Within SCAN, Ga5P4Sb (space group R3m, #160) (under 4.5 GPa) (remark: doubtful: the gap is so narrow that the bands may be crossed or inverted) is found to have a computed smallest direct gap of 0.113 eV.